Calculated properties

| Compound | Symmetry | Theory | Onset of direct absorption at 1 per μm [eV] | Calculated onset above band gap [eV] | Onset of direct absorption at 10 per μm [eV] | Direct absorption at 589 nm [per μm] | Efficiency of an ideal solar cell 0.5 μm thick by direct absorption [%] |
|---|---|---|---|---|---|---|---|
| CdOHF | P212121 | r²SCAN shifted to the HSE06 gap | 4.61 | 0.81 | 5.72 | 0.00 | 0.0 |
| NbEuBa2O6 | C2/c | r²SCAN shifted to the HSE06 gap | 3.84 | 0.13 | 3.89 | 0.00 | 0.2 |
| CsSiBO4 | Pna21 | r²SCAN shifted to the HSE06 gap | 7.85 | 0.69 | 8.76 | 0.00 | 0.0 |
| TlRbCl2 | P4/mmm | r²SCAN+rVV10 shifted to the HSE06 gap | 3.73 | 0.74 | 4.54 | 0.00 | 0.4 |
| Rb4Ce3BiS8 | R-3m | r²SCAN+rVV10 shifted to the HSE06 gap | 3.29 | 0.11 | 5.56 | 0.00 | 1.7 |
| Nb3Sr2TlO10 | P4/mmm | r²SCAN shifted to the HSE06 gap | 4.01 | 1.23 | 5.03 | 0.00 | 0.0 |
| FeZnP2O7 | P21/c | r²SCAN+U shifted to the HSE06 gap | 4.36 | 0.40 | 6.92 | 0.00 | 0.0 |
| scheelite-type YAsO4 | I41/a | r²SCAN shifted to the HSE06 gap | 6.17 | 0.03 | 6.60 | 0.00 | 0.0 |